{"formula": "rutile tin(IV) oxide", "case": "Ga replacing Sn (Ga_Sn), charge 0, spin 1/2, about C2v symmetry, nucleus: Sn with 6 O at 2.05 to 2.09 Å, 3.72 Å from the atom with the most spin, mean of 2 alike", "xc": "PBEsol on HSE06 geometries", "remark": "the isotropic part lacks core polarization", "¹¹⁹Sn isotropic hyperfine parameter [MHz]": 37.8, "¹¹⁹Sn dipolar hyperfine coupling T (A∥ = a_iso + 2T) [MHz]": -0.26}